| formula | case | functional | remark | r(Ru-O) [Å] | shortest Ru–Ru bond length [Å] | max. Ru-Ru bond distance [Å] | length of the Ru-Cl bond to the adsorbed species [Å] |
|---|---|---|---|---|---|---|---|
| (2×2)-O_hcp/Ru(0001) at θ_O = 0.25 | surface Ru atom (bonded to O and 9 Ru, and to Cl of the adsorbate; 1.1 Å below the adsorbate-free surface's top heavy atom; one of 3 alike) beside the adsorbed product of the step TiCl4 → TiCl3* + Cl*, coverage 0.99 per nm² | r²SCAN+rVV10 | the product may have lower forms | 2.00 | 2.59 | 2.85 | 2.47 |